Task: estimate the r2SCAN+rVV10 result for the band of the antisymmetric Al-F stretch of F bonded to two Al (mixed with the Al-F stretch of F bonded to two Al; the higher in wavenumber of 2 such; 2 modes per cell) on fluorinated α-Al2O3(0001), with 15.3 bridging F per nm² (1.4 nm² surface cell).
Answer: average length of the stretching bonds 1.815 Å, bond-parallel Cartesian force constant k∥ between the two bonded atoms 8.5 eV/Å² and fraction of the band's vibrational character from the assigned motion 66 %

Q: What does rev-vdW-DF2 give for an ordered monolayer of the phosphonic acid C7H9O3P (R-PO(OH)2 → RPO3H* + H*, R = benzyl, H* on a surface anion) on pristine (110) surface of rutile TiO₂ (molecular coverage 2.61 nm⁻², 1 per periodic cell) (remark: sensitive to the slab's thickness)?
A: The number of adsorbate–surface bonds averaged over the molecules is 2 per molecule and the mean bonding distance between oxygen in the molecule and titanium in the surface is 2.04 Å.

Task: estimate the r2SCAN result for a Zn atom (bonded to 3 O; to 4 O without the defect; 1.62 Å from the defect) at an O vacancy (charge 0; the missing O was bonded to 1 In and 2 Zn; nearest metals Zn at 1.6 Å, Zn at 1.6 Å, In at 1.9 Å, Zn at 3.3 Å and Zn at 3.4 Å) in amorphous In-Zn-O with In:Zn = 1:2 (remark: such values missed their lab check; a learned potential made the glass).
Answer: ⁶⁷Zn NMR quadrupolar coupling parameter C_Q 29.8 MHz and ηQ 0.01

Task: estimate the transition-state theory on r2SCAN+rVV10 result for the reaction Si-O + H2 → Si-H + H-O of one molecule with one Si-O bond in amorphous phase of ZrSiO₄ (at a 1.65 Å scissile bond chosen as representative, where the attacked silicon has 4 O ligands and the leaving oxygen binds 1 Si and 2 Zr at 98° and 139° to the bond) (remark: not checked against measurements; a learned potential made the glass; the search is unsure in glasses with a metal; the attacked bond doesn't fully break; no tunnelling or back reaction).
Answer: lg r at 400 °C (reaction frequency r per bond in s⁻¹, gas uptake equilibrated at 1 bar) -12.5 and lg r at 900 °C (reaction frequency r per bond in s⁻¹, gas uptake equilibrated at 1 bar) -4.3

Task: estimate the r2SCAN ΔSCF on HSE06 geometries result for a Si atom (bonded to 3 O at 1.61 to 1.63 Å and 1 Si at 2.36 Å; 1.2 Å from the defect's centre; 4.2 Å into the amorphous SiO2 from the interface at the C face (000-1) of 4H-SiC) at an O vacancy (charge 0; 3.4 Å into the amorphous SiO2 from the interface at the C face (000-1) of 4H-SiC) in a stack of nitrided 4H-SiC/SiO₂ stack with (0001) and (000-1) interfaces (remark: atoms' shifts narrowly missed their lab check; one small model of the interface; the frozen core made Si's shifts 12% too large in test molecules).
Answer: ΔBE (Si 2p, same atom, with defect minus without) -0.55 eV

Q: What does r2SCAN+rVV10 give for the reaction O-W(NtBu)2(NMe2)* + H2O2 → O-W(NtBu)2(OOH)* + HNMe2 (co-reactant's ligand exchange; following O-H* + W(NtBu)2(NMe2)2 → O-W(NtBu)2(NMe2)* + HNMe2; the grafted W is bonded to one O of the surface) on α-cristobalite SiO2(101) with 4.9 single silanols per nm² (1.63 nm² cell)?
A: The length of the new tungsten–oxygen bond in the reaction product is 1.96 Å and the length of the new hydrogen–oxygen bond in the reaction product is 0.96 Å.

Q: What does r2SCAN+rVV10 give for Pca2₁ ZrO₂ with Y on 6.25% and V on 6.25% of the cation sites (stress-free, one Zr₂₈Y₂V₂O₆₄ SQS, monodomain, 1 = long axis, 3 = polarization direction with fluorite as the nonpolar reference) (remark: not checked against measurements; uncertain, as one strain is very soft)?
A: The piezoelectric charge constant d31 is -2.5 pm/V, the piezoelectric charge constant d32 is -13.2 pm/V, the piezoelectric charge constant d15 is -15.5 pm/V and the piezoelectric charge constant d24 is 17.8 pm/V.

Q: What does r2SCAN molecular dynamics give for one impact of a neutral 5 eV H atom on (100) surface of silicon, initially bare with p(2×2) buckled dimers, after addition of 13.5 fluorine atoms per square nanometer (along the surface normal, aiming point 0.1 Å from the uppermost Si atom, trajectory missing F 0.8 Å above the top by 1.30 Å and F 0.6 Å above the top by 1.50 Å, 0 K slab, depth d > 0 below the host's highest atom, d < 0 above it) (remark: one trajectory, not a mean)?
A: The slab KE at t = 0.3 fs is 0.00 eV, the slab KE at t = 2.3 fs is 0.00 eV, the slab KE at t = 4.4 fs is 0.00 eV, the slab KE at t = 6.8 fs is 0.02 eV, the slab KE at t = 8.9 fs is 0.20 eV and the slab KE at t = 10.5 fs is 0.41 eV.

Task: estimate the HSE06 result for a La substitutional on Hf adjacent to a Ta substitutional on Hf in o-hafnium(IV) oxide (Pca2₁) (charge -3, spin 1/2, about C1 symmetry, nucleus: La with 8 O at 2.23 to 2.57 Å, part of the defect, 3.59 Å from the atom with the most spin) (remark: hardly checked against measurements for such a metal; the electron may be partly the host's own; the isotropic part lacks core polarization).
Answer: smallest-magnitude principal value of the ¹³⁹La hyperfine tensor -0.07 MHz, ¹³⁹La A-tensor principal component (intermediate in magnitude) 0.30 MHz and lanthanum-139 principal hyperfine constant Azz (largest in magnitude) 1.79 MHz

Q: What does optB88-vdW//rev-vdW-DF2 give for the conversion of the ethyl ligand to ethylidene, Ru(C2H5)Cp(CO)2* → Ru(CH3CH)Cp(CO)2* + H*, on Ru(101̄5) bearing 8.9 NH per nm² (supercell area of 1.69 nm²) (remark: the same calculation in rev-vdW-DF2 missed its lab check on clean surfaces' barriers)?
A: The energy barrier for the surface reaction from the adsorbed initial state is 0.28 eV and the transition-state energy referenced to the vapour-phase reactant is -1.27 eV.

Task: estimate the optB88-vdW//rev-vdW-DF2 result for SiCl₄* on Si-terminated C54-TiSi₂(111) with 1.7 preadsorbed C₆H₆* per nm² (supercell area of 1.82 nm²) (remark: the same calculation in rev-vdW-DF2 missed its lab check on clean surfaces).
Answer: chemisorption or physisorption energy (negative if bound) -0.69 eV

Task: estimate the DD-PBE0 on HSE06 geometries result for a Ga substitutional on Sn adjacent to a Sb substitutional on Sn in rutile tin(IV) oxide (P4₂/mnm) (charge +1, spin 1/2, about Cs symmetry, nucleus: Sn with 6 O at 2.00 to 2.18 Å, 2.18 Å from the atom with the most spin) (remark: the isotropic part lacks core polarization).
Answer: a_iso(¹¹⁹Sn) 112 MHz and ¹¹⁹Sn dipolar hyperfine coupling T (A∥ = a_iso + 2T) 4.82 MHz

Task: estimate the DD-PBE0 on HSE06 geometries result for a Ca substitutional on Ga adjacent to an In substitutional on Ga in β-gallium sesquioxide (C2/m) (charge 0, spin 1/2, on the Ga site with 6 O at a mean 2.00 Å and the Ga site with 6 O at a mean 2.00 Å, about C1 symmetry, nucleus: Ga with 4 O at 1.81 to 1.90 Å, 1.9 Å from the atom with the most spin) (remark: the isotropic part lacks core polarization).
Answer: A_iso(⁶⁹Ga) -74.3 MHz and Ga-69 dipolar hyperfine constant A_dip (A∥ = A_iso + 2A_dip) 2.02 MHz

Q: What does LAK on r2SCAN geometries give for heavily zinc-doped 3C-SiC (F-43m, doping concentration 3.0×10²¹ cm⁻³, 6.25% C-site substitution) (periodically repeated neutral dopants, lattice constants fixed at the undoped r2SCAN values, no SOC) (remark: not checked against measurements; the valence band edge is ill-defined)?
A: The theoretical mean energy of the majority-spin Zn p level in the gap relative to the VBM is 1.18 eV, the theoretical majority-spin Zn p in-gap band minimum relative to the VBM is 0.80 eV, the theoretical E_top of the majority-spin Zn p gap level − E_VBM is 1.58 eV, the filling fraction of the majority-spin Zn p impurity level within the gap is 100 % and the majority-spin Zn p gap-level weight on Zn is 29 %.

Q: What does r2SCAN on HSE06 geometries give for a W substitutional on Al in wurtzite aluminium nitride (charge -1, spin 2, about Cs symmetry, nucleus: W with 4 N at 2.03 to 2.17 Å, part of the defect and with the most spin) (remark: transition-metal guests' couplings missed their lab check; sensitive to the k-mesh; the orbital term is left out, and may be large; the isotropic part lacks core polarization; in a test radical the isotropic part was over 25% off the all-electron value)?
A: The axial hyperfine parameter b for ¹⁸³W (with A∥ = a + 2b) is -10.1 MHz.

Task: estimate the r2SCAN+rVV10 result for the band of the O-H stretch of OH bonded to two Zr (one mode per cell) at the reacting site after the step O-H* + HfCl4 → O-HfCl3* + HCl on hydroxylated (001) surface of monoclinic ZrO₂ with 7.5 bridging OH groups per nm² (1.1 nm² surface cell) (remark: not checked against measurements; the product may have lower forms).
Answer: per-cell infrared absorption intensity for light polarized normal to the surface 24 km/mol

Task: estimate the r2SCAN+rVV10 result for the reaction C2H4(g) → C2H4* (addition to dangling bonds; one C atom bonds to each site) at the two atoms of one dimer (bare Si and bare Si) on otherwise H-covered 3C-SiC(001)-2×1 (1.52 nm² cell).
Answer: change in zero-point energy from the separated reactants to the product 0.11 eV

Q: What does RPBE//rev-vdW-DF2 give for the reaction N2O* → N2* + O* on Ir(111) precovered with 2.5 Me-amd per nm² (1.61 nm² cell, Me-amd: N,N'-dimethylacetamidinate) (remark: the clean surface's cell may differ in width)?
A: The ΔΔE_TS (covered − clean, each vs. gas phase) is -0.29 eV.

Task: estimate the r2SCAN-D4//ωB97X-D3(BJ) result for the gas-phase dissociative ionization e⁻ + SbH(tBu)2 → Sb(tBu)2⁺ + H + 2 e⁻ (remark: not checked against measurements).
Answer: thermodynamic energy threshold E_thr at 0 K 9.76 eV

Task: estimate the r2SCAN ΔSCF on r2SCAN+rVV10 geometries result for an N atom (in C4H13N2OSn; bonded to 2 C and Sn, and to Zn of the surface) of the adsorbed product of the step O-Sn(NMe2)3* + H2O → O-Sn(NMe2)2(OH)* + HNMe2 (earlier: Sn(NMe2)4 binds at O-H and loses NMe2 as HNMe2) on hydroxylated wurtzite ZnO(0001), with 5.6 bridging OH per nm² (coverage 0.92 per nm²) (remark: its lab check passed, but had no case like this; the slab has an unscreened polarization field; the slab's own field lowers the top's lines by roughly 0.2 eV against the substrate's; the product may have lower forms).
Answer: N 1s binding energy (referenced to the vacuum level of the adsorbate-free surface, calibrated to one measured line) 401.43 eV

Task: estimate the PBE0-D3(BJ)/SMD//B3LYP-D4 result for H₃PO₄ attack on a Ti(OH)F₂-OTi(OH)₃ cluster representing TiO₂ with Ti–O bond rupture in aqueous medium (microsolvated by 3 additional H2O, etchant at 1 M, associative route (new group binds the metal first), not the lowest identified) (remark: this method missed its lab check; the metal has fewer neighbors than in many solids, so may react far more easily than its film; the metal may hold too few waters; ωB97M-V's barriers on metals are below measured ones; forms with a further bridge, which can be much lower, were left out).
Answer: ΔG‡ at 25 °C (maximum rise in G from the reactants or any prior minimum) 55.5 kJ/mol

Task: estimate the PBEsol on HSE06 geometries result for Mg on Ga's site next to interstitial H in zinc-blende GaAs (F-43m) (charge -1, spin 1/2, about Cs symmetry, nucleus: As with 1 H at 1.71 Å, 3 Ga at 2.45 to 2.57 Å and 1 Mg at 2.58 Å, 1.71 Å from the atom with the most spin) (remark: this charge is never the stable one; not fully relaxed).
Answer: arsenic-75 quadrupolar coupling constant CQ 103 MHz and net unpaired spin inside the atomic Voronoi polyhedron 0.103 electrons

Task: estimate the HSE06 result for N_O point defect close to the interface of amorphous Al₂O₃ on amorphous InGa₃Zn₂O₈ (1.2 Å from interface 1 in a-Al₂O₃, coordinated by 2 Al and 1 Ga) (remark: one site in one model; includes a wider rearrangement of the stack; not converged with the cell's size; an unsure charge correction; this method missed its lab check).
Answer: effective Hubbard correlation energy U of the defect at charge +4 0.74 eV and effective Hubbard correlation energy U of the defect at charge +3 -0.72 eV

Task: estimate the PBEsol ΔSCF on r2SCAN+rVV10 geometries result for an F atom (bonded to Ga of the surface; F-surface Ga 1.78 Å) of reacted NF3 (split into N2 (with N from the slab, on Ga) and 3 × F (on Ga)) on bare GaN (101̄0) substrate (surface concentration Γ = 1.01 nm⁻²) (remark: its lab check passed, but had no case like this; other products may be lower).
Answer: F 1s binding energy (referenced to the vacuum level of the adsorbate-free surface, calibrated to one measured line) 688.32 eV

Task: estimate the rev-vdW-DF2 result for a bilayer of SnSSe (S-Sn-Se from the bottom) on SnS2 in AbC BcA stacking (sites lettered from the bottom, anions in capitals, strained to a common lattice) (remark: not checked against measurements).
Answer: Ev vs. top-surface vacuum level -6.049 eV and energy of the conduction band bottom with the top-side vacuum level set to zero -5.440 eV

Q: What does HSE06 give for a Ni substitutional on La in A-type lanthanum sesquioxide (total spin moment of 5 μB in the +2 charge state and 4 μB in the +1 charge state) (remark: the same atoms are lower as another defect; the spin is unsure; one vibration describes it poorly; from an extrapolated curve; such values missed their lab check)?
A: The Huang–Rhys factor on the q = +2 potential energy surface, starting from the q = +1 structure is 52.

Task: estimate the r2SCAN result for Hf₀.₅Zr₀.₅O₂:Ba,W (3.12 and 3.12 cat%, respectively) in the monoclinic P21/c phase (0 GPa, Hf₁₅Zr₁₅BaWO₆₄ quasirandom supercell, single configuration) (remark: not checked against measurements).
Answer: total energy relative to the ferroelectric orthorhombic phase (Pca21) -39.8 meV per formula unit

Task: estimate the HSE06 ΔSCF on r2SCAN+rVV10 geometries result for an O atom (in HO3Ru; bonded to H and Ru, and to Ge of the surface) of reacted RuO4 (split into GeHO3Ru (with GeH from the slab, on Ge) and O (on Ge)) on Ge(100)-(2×1), with one H on each dimer atom (coverage 0.78 per nm²) (remark: its lab check passed, but had no case like this; other products may be lower; less sure, as electrons probably drifted into a level that the hole pulls down).
Answer: O 1s binding energy (referenced to the vacuum level of the adsorbate-free surface, calibrated to one measured line) 535.95 eV

Task: estimate the rev-vdW-DF2 result for CH₂CCHC(a) → CH₂CCC(a) + H(a) on CoSi₂(110)-Co/Si.
Answer: breaking C-H bond distance at the TS 1.66 Å, TS imaginary mode frequency with a frozen slab (absolute value) 856 cm⁻¹, transition-state net Bader charge of the adsorbate -2.04 e and E_ZPE(TS) − E_ZPE(IS) -0.16 eV

Q: What does HISS give for an O vacancy with added NH near the interface of orthorhombic HfO₂(100) on amorphous SiO₂ (orthorhombic HfO₂ side, distance to interface 1 = 0.3 Å) (remark: one site in one model; the passivant doesn't stay bonded at the defect; includes a wider rearrangement of the stack; its depth differs with its charge; not checked against measurements)?
A: The binding energy (positive if bound) relative to a free NH radical (Fermi level at the VBM of orthorhombic HfO2) is 6.19 eV.

Task: estimate the r2SCAN+rVV10 on rescaled r2SCAN geometries result for oxygen trapped by the tungsten vacancy in tungsten mononitride (Pm3̄m) (remark: not checked against measurements; the lowest interstitial has a host atom off its site, which may take a high barrier to reach; in the undisturbed crystal it would dissolve less, bind to vacancies much more strongly and perhaps move faster).
Answer: base-10 logarithm of the number of vacancies per host atom needed to bind half of the oxygen atoms at 100 °C -32.5, base-10 logarithm of the number of vacancies per host atom needed to bind half of the oxygen atoms at 400 °C -18.3 and base-10 logarithm of the number of vacancies per host atom needed to bind half of the oxygen atoms at 800 °C -11.7

Task: estimate the RPBE on r2SCAN geometries result for Al diffusing by the vacancy mechanism in vanadium(III) nitride (P6̄m2) (from substitutional Al on the N sublattice plus an N vacancy, the most stable pair having Al on an V site) (remark: not checked against measurements; a structure wasn't relaxed in its final electronic state; an upper bound; activation energies built on it missed their lab check).
Answer: Em in the (001) plane 2.75 eV, upper bound on the migration barrier for three-dimensional diffusion 2.99 eV and highest saddle-point energy for solute jumps, relative to the most stable solute–vacancy pair 1.77 eV